Computed values

According to PBEsol, the (010) surface of Fe₂Co (Fmmm) (film thickness 4.0 Å) has a net magnetic moment of 2.36 μB per atom.
According to PBE, the (001) surface of Mo4GaS8 (F-43m) (14.7 Å film) has a net magnetic moment of 0.06 μB per atom.
At the PBEsol level, the (100) surface of perovskite LuCrO₃ (film thickness 5.5 Å) (remark: not the ground state) shows a net magnetic moment of 0.60 μB per atom.
According to PBEsol, the (100) surface of MnCoF₄ (Cmmm) (film thickness 6.7 Å) (remark: not the ground state) has a net magnetic moment of 1.29 μB per atom.
At the PBE level, a (110) film of NiFe (about 9 Å thick ({100} on the underlying cubic axes), with Cu for the outermost Fe) shows a net magnetic moment of 1.15 μB per atom.
At the PBE level, the (101) surface of BaCr₂As₂ (I4/mmm) (film thickness 11.5 Å) (remark: not the ground state) shows a net magnetic moment of 1.07 μB per atom.
According to PBEsol, LiMg₂Mn₃O₈ (R3m) has a net magnetic moment of 0.57 μB per atom.
According to r2SCAN, a (112̄0) thin film of PtCu (~10 Å thick ({110} of the parent cubic lattice), outermost Cu replaced by Ni) has a net magnetic moment of 0.20 μB per atom.
At the PBE level, the (110) surface of CoPdNi (I4mm) (film thickness 3.7 Å) shows a net magnetic moment of 1.03 μB per atom.
According to revPBE, rutile VO2 (P42/mnm) has a net magnetic moment of 0.33 μB per atom.
At the optB86b-vdW level, TiPS3 (R-3) (remark: doubtful) shows a net magnetic moment of 0.08 μB per atom.
At the PBE level, the (110) surface of Mn₃Al (Fm3̄m) (film thickness 4.0 Å) (remark: not the ground state; doubtful: the cells may be in different spin or electronic states, so their differences needn't come from the stated change) shows a net magnetic moment of 0.73 μB per atom.